compound  space group  system  method  work function [eV]
SrPt2InGe  P4/nmm  (201) surface  r2SCAN  3.52